[r²SCAN+rVV10] SiH3Cl adsorbed on H-terminated Si(111), with one H on each top Si atom, undissociated, 0.87 molecules/nm² (remark: not checked against measurements): adsorption energy, defined as E(adsorbate/surface) − E(surface) − E(free adsorbate) = -0.18 eV
[TASK] H_i near the a-HfO2/1L-WS2 interface, 0.4 Å into the monolayer WS2 from interface 2, bonded to 1 O at charge +1, bonded to 1 Hf at charge -1 (remark: one site in one model; one charge is only metastable; the same calculation in HSE06 missed its lab check): defect level (+1/0) above the valence band edge of monolayer WS2 = 4.09 eV, defect level (+1/-1) above the valence band edge of monolayer WS2 = 2.48 eV